Calculated properties

r2SCAN molecular dynamics run on BN (F-43m), recoiling N atom, bonded to 4 B, 184-atom cell at 0 K, kicked about 3° off [100], 52° from pointing at a bonded neighbour, on a line that passes 0.2 Å from the N atom 3.6 Å ahead finished: max. PKA displacement (E_PKA = 11.9 eV) = 0.95 angstrom, max. PKA displacement (E_PKA = 17.2 eV) = 1.24 angstrom, max. PKA displacement (E_PKA = 20.6 eV) = 1.48 angstrom, max. PKA displacement (E_PKA = 24.8 eV) = 1.88 angstrom, max. PKA displacement (E_PKA = 27.1 eV) = 2.10 angstrom, max. PKA displacement (E_PKA = 29.7 eV) = 3.25 angstrom
r2SCAN molecular dynamics run on gallium nitride (GaN) (P6_3mc), recoil event initiated on the nitrogen sublattice, B4 (wurtzite) structure, knock-on atom with 4 bonds to Ga, 192-atom box at 0 K, knock-on direction [-0.37 1 -0.63 0.32], 20° from aiming at a first neighbour, Ga atom at forward distance 1.8 Å and lateral offset 0.7 Å finished: max. PKA displacement (E_PKA = 29.7 eV) = 3.78 angstrom
r2SCAN molecular dynamics run on aluminum arsenide (AlAs) (F-43m), recoil event initiated on the arsenic sublattice, primary knock-on atom with 4 bonds to Al, initial velocity along [-0.08 -1 -0.75], 33° from head-on with a bonded neighbor, aimed 0.6 Å wide of the As atom 4.0 Å ahead, 144-atom system at 0 K finished: max. PKA displacement (E_PKA = 6.91 eV) = 1.61 angstrom, max. PKA displacement (E_PKA = 8.29 eV) = 1.86 angstrom, max. PKA displacement (E_PKA = 9.95 eV) = 2.17 angstrom, max. PKA displacement (E_PKA = 11.9 eV) = 2.59 angstrom, max. PKA displacement (E_PKA = 14.3 eV) = 3.41 angstrom, max. PKA displacement (E_PKA = 17.2 eV) = 3.64 angstrom
r2SCAN molecular dynamics run on aluminum antimonide (AlSb) (F-43m), recoil event initiated on the antimony sublattice, primary knock-on atom with 4 bonds to Al, initial velocity along [-0.08 -1 -0.75], 33° from head-on with a bonded neighbor, aimed 0.7 Å wide of the Sb atom 4.3 Å ahead, 144-atom system at 0 K finished: max. PKA displacement (E_PKA = 20.6 eV) = 3.22 angstrom, max. PKA displacement (E_PKA = 22.6 eV) = 3.33 angstrom, max. PKA displacement (E_PKA = 24.8 eV) = 4.75 angstrom